DFT results

* Ir2Co5 (space group R-3m), (11-20) surface, 5.2 Å film: MACE-MPA-0 (machine-learned potential) E_surf 2.42 J m⁻²
* Sr2PdAg (space group Fm-3m), (110) surface, 13.2 Å film: PET-MAD-S 1.6 (machine-learned potential) E_surf 0.60 J m⁻²
* Hf6CoPd2 (space group Amm2), (010) surface, 13.7 Å film: HSEsol (remark: doubtful: it includes the strain energy of another functional's geometry) E_surf 1.63 J m⁻²
* GaMoO4F (space group P4/nmm), (100) slab, t_film = 13.6 Å: PET-MAD-S 1.6 (machine-learned potential) E_surf 0.51 J m⁻²
* Mg2MnGaN4 (space group Pmn21), (010) surface, 11.4 Å film: DFT (PBEsol) E_surf 1.28 J m⁻²
* BaPdAg2In4 (space group R-3m), (10-10) slab, t_film = 5.4 Å: DFT (PBEsol) E_surf 0.73 J m⁻²
* Ti2Pd2InBi (space group I-42d), (110) slab, t_film = 8.8 Å: MS1 (remark: doubtful: it includes the strain energy of another functional's geometry) E_surf 1.53 J m⁻²
* VCoAs (space group Pnma), (001) surface, 10.3 Å film: PBEsol+SOC E_surf 2.27 J m⁻²
* BiPO4 (space group Cmcm), (100) surface, 7.0 Å film: MACE-MPA-0+D3(BJ) (machine-learned potential) E_surf 0.63 J m⁻²
* Sr2Pd (space group I4/mcm), (100) slab, t_film = 14.9 Å: vdW-DF-cx (remark: doubtful: it includes the strain energy of another functional's geometry) E_surf 0.48 J m⁻²
* FePt3Ga (space group C2/c), (001) surface, 8.7 Å film: SevenNet-0 (machine-learned potential) E_surf 1.29 J m⁻²
* Pt7Ga2Sn (space group I4/mmm), (100) slab, t_film = 6.1 Å: r2SCAN meta-GGA E_surf 1.64 J m⁻²
* ScNbGe (space group I4/mmm), (001) slab, t_film = 14.8 Å: DFT (PBEsol) E_surf 1.09 J m⁻²
* LaIrO4 (space group P21/c), (001) slab, t_film = 11.1 Å: r²SCAN+rVV10 E_surf 1.17 J m⁻²
* FeCo3Pt (space group P21/m), (010) surface, 7.2 Å film: PET-OMat-S (machine-learned potential) E_surf 2.29 J m⁻²
* Hf2PdSi2 (space group C2/m), (100) slab, t_film = 8.9 Å: r2SCAN meta-GGA E_surf 2.18 J m⁻²
* SrLaCoH6 (space group F-43m), (110) slab, t_film = 10.3 Å: DFT (PBEsol) E_surf 0.84 J m⁻²
* CdHgZnSe3 (space group Cm), (010) slab, t_film = 10.5 Å: PET-OMat-S (machine-learned potential) E_surf 0.21 J m⁻²
* Mn2Pd3 (space group I4/mmm), (001) slab, t_film = 15.5 Å: MACE-MPA-0 (machine-learned potential) (remark: not the ground state) E_surf 1.40 J m⁻²
* CaInF6 (space group Fm-3m), (001) slab, t_film = 17.2 Å: WC (remark: doubtful: it includes the strain energy of another functional's geometry) E_surf 0.25 J m⁻²
* Li3CuCl4 (space group R3m), (11-20) slab, t_film = 7.6 Å: DFT (PBEsol) E_surf 0.20 J m⁻²
* TiPdNiAl (space group F-43m), (110) slab, t_film = 10.6 Å: DFT (PBEsol) E_surf 1.80 J m⁻²
* Pd2P (space group Fm-3m), (111) slab, t_film = 9.8 Å: r²SCAN+D3(BJ)-ATM E_surf 1.03 J m⁻²
* BaPd2SnSb (space group P21/m), (010) slab, t_film = 7.0 Å: r²SCAN+SOC (remark: doubtful: it includes the strain energy of another functional's geometry) E_surf 0.78 J m⁻²